Calculated properties

(130)-oriented α-zinc orthovanadate surface, terminated by O (out of ZnO2), with O (out of VO), Zn, half a plane of O, V (out of VO), O, ZnO (out of ZnO2) and O beneath by r2SCAN -> energy of filled surface states above the top of the valence band 0.28 eV, mean tensile surface stress (τ_11 + τ_22)/2 1.0 N/m
(010)-oriented double perovskite RuGdSr2O6 surface, O-terminated, with O and Sr beneath by r2SCAN -> energy of filled surface states above the top of the valence band 0.22 eV, mean tensile surface stress (τ_11 + τ_22)/2 0.4 N/m
(101)-oriented rubidium tetrathiomolybdate surface in Pnma, #62, Rb-terminated, with 2 S, S, Mo, Rb, RbS2 and S beneath by r²SCAN+rVV10 -> energy of filled surface states above the top of the valence band 0.17 eV, mean tensile surface stress (τ_11 + τ_22)/2 0.0 N/m
Ba5TeSe4 in Immm, (105) surface, ending in Ba5TeSe4 over Ba5TeSe4 by r²SCAN+rVV10 -> energy of filled surface states above the top of the valence band 0.10 eV, mean tensile surface stress (τ_11 + τ_22)/2 0.6 N/m